Computed values

[r2SCAN+D3(BJ)] monoclinic BiYK2S4 (P2/m): formation energy = -1.66 eV/atom
[DFT-PBEsol] Zr3NbSi4 (Pm): formation energy = -0.92 eV/atom
[DFT-HSE06] monoclinic V2Nb2Ta (Cm): formation energy = 0.05 eV/atom
[DFT (LDA)] rhombohedral ZnHg2SnTe4 (R3m): formation energy = -0.11 eV/atom
[DFT-PBEsol] Ca3Mg3Zn2 (P-62m): formation energy = -0.12 eV/atom
[DFT-r2SCAN] cubic caesium germanium bromide (Pm-3m): formation energy = -1.33 eV/atom
[DFT-HSE06] trigonal Al6CuRu2 (P-3m1): formation energy = -0.33 eV/atom
[r2SCAN+D3(BJ)-ATM] triclinic InNa3I3Cl3 (P1): formation energy = -1.57 eV/atom
[DFT-PBEsol] TaTi2W2Mo (Amm2): formation energy = -0.06 eV/atom
[DFT (LDA)] MgAg2GeSe4 (I-42m): formation energy = -0.39 eV/atom
[TM] CaSb2TiO6 (R3): formation energy = -2.24 eV/atom
[DFT-PBEsol] trigonal Ba4B2O6BrCl (P3m1): formation energy = -2.83 eV/atom
[SevenNet-l3i5 (machine-learned potential)] hexagonal Al2CuSi (P63/mmc) (remark: doubtful: it relaxed to a cell whose proportions differ from the given one's by over 8%): formation energy = 0.09 eV/atom
[optB86b-vdW] cubic GaHgRhIr (F-43m): formation energy = 0.00 eV/atom
[DFT-HSE06] In2Ga2N3As (P3m1): formation energy = -0.06 eV/atom
[vdW-DF2] tetragonal Cu2ZrSr (P4/mmm): formation energy = -0.13 eV/atom
[DFT-r2SCAN] trigonal MoSiGe (P3212): formation energy = -0.21 eV/atom
[SCAN] MgZr2Sn (P4/mmm) (remark: doubtful: it includes the strain energy of another functional's geometry): formation energy = -0.39 eV/atom
[OFR2] orthorhombic ordered In0.8Ga0.2As (Imm2): formation energy = -0.32 eV/atom
[DFT-HSE06] cubic Tl2SCl6 (Fm-3m): formation energy = -0.53 eV/atom
[PET-OMat-S (machine-learned potential)] cubic In2Ni6N (Fm-3m): formation energy = -0.12 eV/atom
[PET-OMat-S (machine-learned potential)] cubic In4Co (Pm-3m): formation energy = 0.05 eV/atom
[DFT-r2SCAN] orthorhombic Al2SrTe2Se2 (Pnc2): formation energy = -1.23 eV/atom
[r2SCAN+rVV10] monoclinic ordered WGe0.5Si1.5 (C2) (remark: doubtful: it includes the strain energy of another functional's geometry): formation energy = -0.06 eV/atom
[rSCAN] AlB4N5 (I-4): formation energy = -1.26 eV/atom
[DFT-PBEsol] monoclinic Al4Au4TiZr3 (C2/m): formation energy = -0.62 eV/atom
[DFT-r2SCAN] orthorhombic Ga12Ru3Fe (Amm2): formation energy = -0.32 eV/atom
[PET-OMat-S (machine-learned potential)] tetragonal ZnMgLi2Sb2 (P-4m2): formation energy = -0.45 eV/atom
[MS-PBEl] cubic PdAuZrMg (F-43m): formation energy = -0.73 eV/atom
[HSE06+D3(BJ)] triclinic Ga3InTe4I4 (P1): formation energy = -0.62 eV/atom
[DFT-r2SCAN] rhombohedral ordered InP0.5Sb0.5 (R3m): formation energy = -0.25 eV/atom
[PET-OMat-S (machine-learned potential)] rhombohedral Ge3Si11 (R3m): formation energy = 0.01 eV/atom